DFT results

the elementary step AlHF* + * → AlH* + F* on Ir(111) was studied in harmonic transition-state theory on r²SCAN+rVV10//rev-vdW-DF2 (remark: the same calculation in rev-vdW-DF2 missed its lab check on barriers; a bond is so stretched that an adsorbate may be little more than its pieces), where its log₁₀ of the forward rate constant k_f (s⁻¹) at 200 °C equals -14.2, its log₁₀ of the forward rate constant k_f (s⁻¹) at 300 °C equals -9.4 and its log₁₀ of the forward rate constant k_f (s⁻¹) at 400 °C equals -6.1. Within harmonic transition-state theory on optB88-vdW//rev-vdW-DF2, the reaction SiFI* → SiI* + F* on Si-terminated hexagonal MoSi2(10-11) (remark: the same calculation in rev-vdW-DF2 missed its lab check on barriers; the surface itself rearranges) is found to have a log₁₀ of the forward rate constant k_f (s⁻¹) at 200 °C of 6.3, a log₁₀ of the forward rate constant k_f (s⁻¹) at 300 °C of 7.4 and a log₁₀ of the forward rate constant k_f (s⁻¹) at 400 °C of 8.1. Within harmonic transition-state theory on RPBE//rev-vdW-DF2, the reaction CH3NH2* → CH3NH* + H* on Si-terminated ZrSi2(021) (axes c < a < b) is found to have a log₁₀ of the forward rate constant k_f (s⁻¹) at 200 °C of 5.0, a log₁₀ of the forward rate constant k_f (s⁻¹) at 300 °C of 6.4, a log₁₀ of the forward rate constant k_f (s⁻¹) at 400 °C of 7.3, a log10 k_b (s⁻¹ per site, unit coverages) at 300 °C of -2.4 and a log10 of the reactive sticking coefficient at 300 °C of -7.1. Within harmonic transition-state theory on rev-vdW-DF2, the step from cyclo[C(CHCH3)CHCHCHCH]* and O* (initial state) to cyclo[C(CHCH2)CHCHCHCH]* and OH* (final state) on the Ru(0001) facet (remark: this method missed its lab check on barriers) is found to have a log10(k_f/s⁻¹) at 200 °C, per site at unit coverages of -1.6, a log10(k_f/s⁻¹) at 300 °C, per site at unit coverages of 0.9, a log10(k_f/s⁻¹) at 400 °C, per site at unit coverages of 2.7 and a log10 k_b (s⁻¹ per site, unit coverages) at 300 °C of 3.3.